Computed values

| Compound | Space group | Functional | Separation of the valence-band edges of the two spin channels [eV] |
|---|---|---|---|
| PuCl2F | R3m | r²SCAN+rVV10 | 2.30 |